Computed values

At the HSE06 level, Ge2HgPd8 (C2/m, No. 12) (remark: doubtful: it includes the strain energy of another functional's geometry) shows a heat of formation of -0.5 eV/atom.

At the PET-OMat-S (machine-learned potential) level, InO4W (P-3m1, No. 164) shows a bulk modulus B of 30 GPa.

At the AM05 level, CrRh2 (I4/mmm, No. 139) shows a density of states within about 0.2 eV of the Fermi energy of 1.017 states/eV per atom and a mean magnitude of the group velocity on the Fermi surface of 4.350 10⁵ m/s.

According to r²SCAN, Be2Cd3SSe4 (I-4m2, No. 119) has an elastic constant C33 of 100.0 GPa, an elastic constant C44 of 25.33 GPa, an isotropic Poisson ratio (VRH) of 0.337, a polycrystalline P-wave velocity of 4.326 km/s, a v_t (polycrystal) of 2.148 km/s and a Debye temperature (elastic) of 252.2 K.